DFT results

| compound | symmetry | case | functional | remark | result |
|---|---|---|---|---|---|
| ilmenite MgO$_3$Sn (0001) surface | - | 9.3 Å film | GGA-PBE | - | E$_{vac}$ − E$_{VBM}$ 5.96 eV |
| orthorhombic Ga$_2$MnTi (110) surface | Pmmm, orthorhombic | 6.6 Å film | DFT-LDA | doubtful: it includes the strain energy of another functional's geometry | E$_{surf}$ 1.72 J/m^2 |
| Si2C3 | C2/m | (001) surface, 12.7 Å film | GGA-PBEsol | - | E$_{surf}$ 1.17 J/m^2 |
| orthorhombic Ag$_2$Au$_3$ (001) surface | Immm, orthorhombic | 7.2 Å film | PET-OMAD-S (machine-learned potential) | - | E$_{surf}$ 1.21 J/m^2 |